DFT results

interfacial V in the Cu(111)/Ta-TaN(0001) coincidence interface (Ta-terminated TaN, WC structure type), most stable site, one solute atom per 0.66 nm², matched at 4:3 surface cells, rotated by 30°, TaN strained by -0.6% and -0.6% by r2SCAN (remark: an idealized interface, with no sites tried inside the TaN) -> minimum V-Cu distance from the solute 2.41 angstrom, minimum V-Ta distance from the solute 2.53 angstrom, Q_Bader(V solute) 0.85 e, Hirshfeld magnetic moment of the V solute 1.58 μB, V solute Voronoi volume 13.0 Å^3